{"compound": "perovskite-phase CaTiO3 with Ba occupying 1 of the Ca sites and Zr occupying 1 of the Ti sites in 8 formula units", "system": "one SQS supercell relaxed to zero stress, P1 symmetry", "method": "PBEsol", "remark": "not checked against measurements", "calculated band gap Eg [eV]": 2.58}
{"compound": "pristine Ru(0001) slab", "system": "band of the Ta-Cl stretch of Cl bonded to Ta (one mode per cell) at the reacting site after the step TaCl5 → TaCl4* + Cl*, 1.0 nm² supercell", "method": "r²SCAN+rVV10", "remark": "such values missed their lab check in r2SCAN+rVV10; the product may have lower forms", "harmonic frequency ω [cm⁻¹]": 369}
{"compound": "germanium", "system": "(P_Ge–In_Ge) defect complex, lowest-energy configuration for each charge state", "method": "DD-r²SCAN", "triply degenerate eigenvalue of the elastic dipole tensor (q = 0, > 0 for dilatation of the crystal) [eV]": 3.0}
{"compound": "reaction Ir(C2H4)2(acac)* → Ir(CH3C(O)CC(CH3)O)(C2H4)2* + H* on Ir(211) precovered with 7.7 O per nm²", "system": "1.82 nm² cell, acac: acetylacetonate", "method": "RPBE//rev-vdW-DF2", "remark": "the reactant is unbound in this method, so this means little", "ETS − EIS, with the adsorbed reactant as initial state [eV]": 2.41}